| compound | method | remark | reaction energy with each species adsorbed separately [eV] |
|---|---|---|---|
| surface reaction CH<sub>2</sub>CC(O)O(ads) + O(ads) → CHCC(O)O(ads) + OH(ads) on Ir(100) | r2SCAN+rVV10//rev-vdW-DF2 | not checked against measurements | -0.23 |